DFT results

SrCu2Sn in P63/mmc, (10-10) surface, 7.6 Å film
functional: DFT (LDA)
work function: 3.6 eV

Pt6Cu5Al in Cmmm
functional: r²SCAN+SOC
density of states within about 0.4 eV of the Fermi level: 0.587 states/eV per atom

Ti2Ir2SiGe in P-6m2, hexagonal
functional: RPA@r²SCAN
remark: doubtful: the cell and its end members may not have kept one structure
energy of mixing from TiIrGe and TiIrSi in the P-6m2 structure: 1.480 meV/atom

intermetallic La3Au3Zn8 in P-1, triclinic, neutral zinc-on-lanthanum antisite defect (17-fold site), supercell size: 28 atoms
functional: hybrid DFT (HSE06)
density of states within about 0.4 eV of the Fermi level: 0.392 states/eV per atom

barium palladium silicide (BaPdSi3) in I4mm, tetragonal, (100)-oriented surface, film 4.4 angstroms in thickness
functional: hybrid DFT (HSE06)
remark: doubtful: it includes the strain energy of another functional's geometry
surface energy: 0.8 J/m²

intermetallic Fe4Co3, (001) film, ~10 Å slab cut parallel to {100} of the cubic parent structure, with Ru occupying the outermost Fe sites
functional: PBEsol+DMFT
largest lasting moment of a d shell in the paramagnet: 2.351 μB
largest instantaneous moment of a d shell: 2.634 μB

cobalt aluminum silicide (Co2AlSi2) in P-3m1, trigonal, arsenic on the cobalt site, substitution level 1/12
functional: TM
density of states within about 0.4 eV of the Fermi level: 0.288 states/eV per atom

La2Ir4CuGa3 in P-4m2, neutral Cu interstitial, 30-atom cell, from the pure elements
functional: r²SCAN+SOC
remark: doubtful: it includes the strain energy of another functional's geometry
formation energy: 1.4 eV

palladium copper bromide (PdCuBr6) in C2/m, monoclinic, sheet, 2-layer-thick film
functional: HSE12
ionization potential: 7.4 eV

KLaTa2O6 in Fm-3m, Sr substituting for K, 1 in 4
functional: r²SCAN+rVV10+SOC
substitution energy: -0.4 eV

scheelite-type strontium molybdate
functional: DFT-PBEsol
calculated band gap: 3.7 eV

Cu2ZnSiS3Se in Cm, (010) surface, 14.8 Å film
functional: hybrid DFT (HSE06)
calculated band gap: 2.6 eV

zirconium carbide (Zr6C5) in C2/m, monoclinic, (110)-oriented surface, film 14.2 angstroms in thickness
functional: mBEEF
density of states within about 0.2 eV of the Fermi level: 0.378 states/eV per atom

intermetallic W5Mo7 in P2/m, monoclinic, lead on the molybdenum site (site 4 of 4), substitution level 1/14
functional: DFT (r2SCAN)
substitution energy: 3.0 eV

Ag2CuSnTe4 in I-42m, (100) surface, 9.2 Å film
functional: BEEF-vdW
remark: doubtful: it includes the strain energy of another functional's geometry
surface energy: 0.4 J/m²

MnCu2In in Fm-3m, (110) surface, 4.3 Å film
functional: hybrid DFT (HSE06)
calculated band gap: 0.0 eV